Computed values

bare rutile SnO2(110), ordered monolayer of the carboxylic acid C7H6O2 (R-COOH → RCOO* + H*, R = phenyl, H* on a surface anion), 2.33 molecules per nm², 1 per cell by optB88-vdW on rev-vdW-DF2 geometries (remark: this kind of calculation missed its lab check; sensitive to the slab's thickness; such changes were mostly too negative) => coating-induced work function change Δφ from the vacuum level shift under flat-band conditions -2.48 eV